Calculated properties

ilmenite-type ZnSiO3 in R-3, Sn substituting for Si, 25% Sn; DD-r2SCANH; theoretical largest energy gap near the Fermi level 6.519 eV; theoretical HOMO-LUMO energy gap ΔE$_{HL}$ 6.519 eV